First-principles data

We ran PBEsol on MnFeB3 in Cmcm and found that its magnetic moment is 0.54 μ_B/atom.

When a VPd7(100) slab in I4/mmm, No. 139 (9.7 Å thick film) is calculated with r2SCAN+rVV10 (remark: doubtful), the magnetic moment is 0.10 μ_B/atom.

We ran PBEsol on LiTiCo4Si2 in P4/mmm, No. 123 and found that its magnetic moment is 0.11 μ_B/atom.

We ran HSE12 on an α-TeVO4(001) slab (6.0 Å thick film) and found that its magnetic moment is 0.17 μ_B/atom.

When a Pt2Ni(001) slab in I4_1/amd, No. 141 (22.8 Å thick film) is calculated with MS-B86bl, the magnetic moment is 0.24 μ_B/atom.

When a PbMn2Cl6(11-20) slab in P-31m, No. 162 (9.7 Å thick film) is calculated with HSE12s, the magnetic moment is 1.11 μ_B/atom.

When a Fe3Pt2Ni(110) slab in P4/mmm, No. 123 (7.5 Å thick film) is calculated with HISS, the magnetic moment is 1.90 μ_B/atom.

We ran r²SCAN on Ti5Ni4Pd2Al in Imm2, No. 44 and found that its magnetic moment is 0.21 μ_B/atom.

When FeCo2NiPd in P-1, No. 2 is calculated with SOGGA, the magnetic moment is 1.39 μ_B/atom.

When Mn2FeNi in I-4m2 is calculated with SOGGA (remark: doubtful), the magnetic moment is 0.51 μ_B/atom.

When a Co5BSi2(101) slab in I4/mcm, No. 140 (3.8 Å thick film) is calculated with r²SCAN, the magnetic moment is 0.86 μ_B/atom.

When a NiTaO4(110) slab in I4_1md, No. 109 (9.3 Å thick film) is calculated with r²SCAN, the magnetic moment is 0.17 μ_B/atom.

We ran N12 on a PdNi5(11-20) slab in P-6m2, No. 187 (6.3 Å thick film) and found that its magnetic moment is 0.56 μ_B/atom.

We ran HISS on La3Cr2N6 in I4/mmm (remark: doubtful) and found that its magnetic moment is 0.27 μ_B/atom.

We ran LDA on MnAsS4 in C2/m, No. 12 and found that its magnetic moment is 0.34 μ_B/atom.

We ran r²SCAN on a UCuPO(100) slab in P4/nmm, No. 129 (7.4 Å thick film) and found that its magnetic moment is 0.51 μ_B/atom.

We ran r2SCAN+rVV10 on the (001) surface of Fe4Pt3Pd2 in C2/m (23.0 Å film) and found that its magnetic moment is 1.65 μ_B/atom.

We ran r²SCAN on a Na2US3(010) slab in C2/m, No. 12 (5.9 Å thick film) and found that its magnetic moment is 0.00 μ_B/atom.

When a (11-20) film of GdCuO2 (about 7 Å thick (on the ordered crystal's own axes), with La for the outermost Gd) is calculated with HISS, the magnetic moment is 0.88 μ_B/atom.

When an IrCoAl2(110) slab in P4/mmm, No. 123 (10.3 Å thick film) is calculated with r²SCAN, the magnetic moment is 0.09 μ_B/atom.

We ran PBEsol on a slab cut parallel to the (010) plane of Mn2Rh3Ge (approximately 13 Å thick, indexed in the ordered unit cell, with Re on the outermost Mn sites) (remark: doubtful) and found that its magnetic moment is 1.06 μ_B/atom.

We ran rev-vdW-DF2 on SrIr2O6 in P-31m, No. 162 and found that its magnetic moment is 0.20 μ_B/atom.

When MnPd4Ni4 in I4/mmm, No. 139 is calculated with PBEsol, the magnetic moment is 0.80 μ_B/atom.

When Li3CoO in R-3m, No. 166 is calculated with r²SCAN, the magnetic moment is 0.40 μ_B/atom.

When MgMnCu2S4 in I-42m, No. 121 is calculated with PBEsol, the magnetic moment is 0.38 μ_B/atom.

When a Heusler Rh2NiSn(110) slab (6.5 Å thick film) is calculated with HSE06, the magnetic moment is 0.51 μ_B/atom.

When the (001) surface of In2VO5 in Cmcm (15.4 Å film) is calculated with r2SCAN+D3(BJ)-ATM, the magnetic moment is 0.12 μ_B/atom.

When Hf3Zr2MnGaSb2 in Amm2, No. 38 is calculated with rev-vdW-DF2, the magnetic moment is 0.35 μ_B/atom.

When the (100) surface of Co2AgCu in I4/mmm (3.6 Å film) is calculated with PBEsol, the magnetic moment is 0.94 μ_B/atom.

When Sr2CuSi2O7 in P-42_1m, No. 113 is calculated with r2SCAN0, the magnetic moment is 0.08 μ_B/atom.

We ran vdW-DF2 on a Cs2LiCrBr6(11-20) slab in P-3m1, No. 164 (11.2 Å thick film) and found that its magnetic moment is 0.30 μ_B/atom.

We ran rVV10 on PdV2Te6 in C2/m, No. 12 and found that its magnetic moment is 0.27 μ_B/atom.